DFT results

Within DFT (PBE), CuZn3O4 [C2/m] (ε_biax = -1.5% in the (001) plane, all other strains zero) is found to have a maximum site-projected spin moment of 0.620 μB. YSe2VO8 [Aem2] was studied in r2SCAN meta-GGA, where its maximum site-projected spin moment equals 0.000 μB. K4MoCO6 [C2] was studied in DFT (PBEsol), where its maximum site-projected spin moment equals 0.806 μB. Experiment gives unstrained Mn0.25TaS2 (alloy) an ordered moment of 4.2 μB (for Mn, 4.2 K). Ta4MnS8 [P63/mmc] (-1.2% (0001) biaxial strain) was studied in DFT (PBE), where its maximum site-projected spin moment equals 3.847 μB, its strain energy per atom equals 4.341 meV/atom and its average in-plane normal stress (+ tensile, − compressive) equals -3.028 GPa. Within DFT (PBE), Nb4Ni4Si7 [I4/mmm] is found to have a maximum site-projected spin moment of 0.000 μB. MgMnSeTe [Pm] was studied in DFT (PBE), where its maximum site-projected spin moment equals 4.577 μB. Mn2FePd9 [P4/mmm] was studied in WC, where its maximum site-projected spin moment equals 3.927 μB. CdMnTe2 [Cm] ([010] axis strained uniaxially by +3.6%) was studied in r²SCAN0, where its maximum site-projected spin moment equals 4.507 μB.